BeTe [#216], +1% uniaxial strain along [111] by GGA-PBEsol → bulk modulus 59 GPa; vs experiment: unstrained BeTe (F-43m): bulk modulus = 66.8 GPa
TiTaC [R3m] by GGA-PBE → mean density of states in a window of roughly ±0.2 eV centred on E<sub>F</sub> 0.684 states/eV per atom, ⟨v<sub>F</sub>⟩ 3.556 10⁵ m/s
GaSrSiH [#156], -2% biaxial strain in the (0001) plane by PBE+D3(BJ) → computed minimum direct band gap 1.415 eV
ZnLiN [#216] by GGA-PBEsol → frequency of the lowest Γ-point optical mode (negative values denote imaginary frequencies) 343.9 cm^-1, Tr(κ<sub>L</sub>)/3 at 300 K 15.57 W/m-K, κ<sub>l</sub>,avg (300 K, no isotope scattering) 18.60 W/m-K